First-principles data

crystal, space group, theory, magnetic-ion contribution to the states at the poorer edge of the DMFT gap (0 if there is no gap or a wide band sets it) [%]
tetragonal TiPd₂Al₃, #123, PBEsol+DMFT at 600 K with a fixed double counting, 0.00
Mg6Ni16As7, Fm-3m, PBEsol+DMFT at 600 K with a fixed double counting, 0.00